Computed values

Formula & System & Method & Remark & Defect segregation energy, E_seg, from the NiAl bulk to the boundary (negative for attraction) [eV] \\
\hline
diffusion of the pair of substitutional Ru and a vacancy on Ni sites along the Σ3 (111)[1-10] symmetric tilt grain boundary in CsCl-type NiAl & - & r²SCAN & not checked against measurements & -0.35 \\
diffusion of the pair of substitutional Si and a vacancy on Ni sites along the coincidence interface of NiAl(110) with Si-terminated 3C-SiC(111) & lattices matched 10:14 by surface cells, in-plane rotation 10.9°, SiC lattice strained to fit by 1.4% and -0.6% & GGA-PBEsol & the same calculation in r2SCAN missed its lab check; an idealized interface; the defect's lowest form includes an antisite, and might come apart & -1.04 \\